Simulation summary

rev-vdW-DF2 gives CCHCH(O)CCC* dissociation into CCCCHO* and CHC* on Ru(10-11) (remark: this method missed its lab check) an activation energy from the adsorbed reactant of 0.70 eV.